Compound & Symmetry & Case & Functional & Remark & Result \\
\hline
Ni7PtSi8 & P-1, No. 2 & isolated P solute atom & r²SCAN & it replaces Si & ΔH_soln (at solute saturation) 0.52 eV; change in volume on solute incorporation 0.0 Å³ per solute atom \\
cubic BaF2 & Fm-3m, No. 225 & substitutional K on the Ba site & r2SCAN with HSE06 band edges & further charges may be stable & (0/−1) defect level above the top of the valence band 2.45 eV; (0/−1) defect level below the bottom of the conduction band 6.31 eV \\
Ca2SiSe4 & Pnma & interstitial Ca, in the growth that favours it most & r2SCAN+rVV10 with HSE06 band edges & further charges may be stable & E_form (EF at midgap) 2.61 eV \\
Sc2In4O9 & P-3c1 & N on O's site, site 12g at 0.04 0.36 0.92, in the growth that favours it most & r2SCAN with HSE06 band edges & further charges may be stable & E_form at the VBM (q = +3) -0.58 eV; E_form at the VBM (q = +1) 1.85 eV; E_form at the VBM (q = 0) 3.05 eV; E_form at the VBM (q = -1) 5.22 eV \\